PBE0-D3(BJ)//ωB97X-D3(BJ) predicts that the gas-phase ligand exchange Rh(EtCp)(chd) + AlH3 → RhH(chd) + AlH2(EtCp) (chd: 1,3-cyclohexadiene) (remark: not checked against measurements) has an enthalpy change of the reaction at 298 K of 147.5 kJ/mol.